Simulation summary

r2SCAN meta-GGA predicts that orthorhombic AgMg<sub>5</sub>Pt<sub>6</sub> (space group Immm) has an interband ε2 (3 eV) of 11 and an interband ε2 (5 eV) of 5.3.